DFT results

crystal  case  method  VBM depth below vacuum [eV]
MoWS2Se2  sheet  DFT-PBE  5.47